First-principles data

Ru3WTi2 (P4/mmm) was studied in PBE, where its electronic density of states near the Fermi level (within about 0.2 eV) equals 0.667 states/eV per atom.

Within LDA, TiHfC2 (P4/mmm) is found to have an electronic density of states near the Fermi level (within about 0.2 eV) of 0.153 states/eV per atom, an average band velocity magnitude at EF of 5.249 10⁵ m/s, a free-carrier plasma energy averaged over all directions of 3.487 eV, an unscreened plasma energy in the basal plane of 3.466 eV, a Drude plasma energy ħω_p along the c axis of 3.528 eV and an orientation-averaged ρλ product of 25.00 10⁻¹⁶ Ω m².

titanium monoxide (P-6m2) was studied in PBE (remark: doubtful), where its electronic density of states near the Fermi level (within about 0.2 eV) equals 0.033 states/eV per atom.

Within LDA, HgY (Pm-3m) is found to have an electronic density of states near the Fermi level (within about 0.2 eV) of 1.211 states/eV per atom and an average band velocity magnitude at EF of 3.139 10⁵ m/s.